DFT results

Crystal & System & Functional & Remark & Transition-state energy relative to the separated reactants [eV] & Activation energy Ea referenced to the adsorbed state [eV] \\
\hline
non-crystalline SiO₂ with 4.1 surface OH groups per square nanometer & reaction O-[C4H12NSi]* + Hf(OiPr)4 → O-Hf(OiPr)3* + [C4H12NSi]OiPr (Hf(OiPr)4 = tetraisopropoxohafnium) at a full inhibitor layer of bis(dimethylamino)dimethylsilane (bound by SiMe2(NMe2)2 + H* → SiC4H12N* + C2H7N; 2.1 per nm²), in-plane cell area 1.45 nm² & r2SCAN+rVV10 & not checked against measurements; an unconfirmed saddle; one patch of a glass that a learned potential made; the slab has a lower form & 0.58 & 1.71 \\